Simulation summary

DFT (PBEsol) predicts that lanthanum hexaboride (LaB6) [Pm-3m, No. 221] (at 2.5 GPa) has a density of states within about 0.2 eV of the Fermi level of 0.127 states/eV per atom.
DFT (PBE) gives B19 WIr a density of states within about 0.2 eV of the Fermi level of 0.624 states/eV per atom and a mean Fermi velocity of 5.724 10⁵ m/s.
DFT-LDA predicts that 4H-silver has a density of states within about 0.2 eV of the Fermi level of 0.264 states/eV per atom and a mean Fermi velocity of 13.86 10⁵ m/s.
DFT (PBE) predicts that InI [P63/mmc] (on the lattice of LaI) has a density of states within about 0.2 eV of the Fermi level of 0.110 states/eV per atom.
LDA+SOC predicts that Ni2Ga3 [P-3m1] (-1% biaxial strain in the (0001) plane) has a density of states within about 0.2 eV of the Fermi level of 0.267 states/eV per atom.
DFT (PBE) predicts that VGa2 [P6/mmm, No. 191] has a density of states within about 0.2 eV of the Fermi level of 0.784 states/eV per atom and a mean Fermi velocity of 2.629 10⁵ m/s.
DFT (PBE) gives 3R-calcium disilicide [R-3m, No. 166] (under uniaxial strain of +2.4% in the [1-100] direction) a density of states within about 0.2 eV of the Fermi level of 0.236 states/eV per atom, a mean Fermi velocity of 4.142 10⁵ m/s, a Drude plasma energy (mean over directions) of 2.519 eV and a resistivity times mean free path, ρλ (mean over directions) of 38.19 10⁻¹⁶ Ω m².
revPBE predicts that B2 ScAg [Pm-3m] (at 5 GPa) has a density of states within about 0.2 eV of the Fermi level of 0.822 states/eV per atom and a mean Fermi velocity of 4.480 10⁵ m/s.
r2SCAN meta-GGA predicts that cobalt aluminide (CoAl) [P213, No. 198] (cell parameters taken from PtAl) has a density of states within about 0.2 eV of the Fermi level of 0.876 states/eV per atom, a spin polarisation near the Fermi level of -75.40 % and a largest spin moment on one atom of 1.340 μB.
WC gives YHg [Pm-3m] a density of states within about 0.2 eV of the Fermi level of 1.169 states/eV per atom and a mean Fermi velocity of 3.220 10⁵ m/s.
DFT (PBEsol) gives Pd2BC2 [I4/mmm] a density of states within about 0.2 eV of the Fermi level of 0.381 states/eV per atom, a Drude plasma energy (mean over directions) of 4.847 eV, a Drude plasma energy (in the basal plane) of 5.345 eV, a Drude plasma energy (along c) of 3.655 eV, a resistivity times mean free path, ρλ (mean over directions) of 11.47 10⁻¹⁶ Ω m² and a resistivity times mean free path, ρλ (in the basal plane) of 9.996 10⁻¹⁶ Ω m².
DFT-LDA gives Ru2IrNi [P3m1, No. 156] a density of states within about 0.2 eV of the Fermi level of 0.968 states/eV per atom and a mean Fermi velocity of 4.068 10⁵ m/s.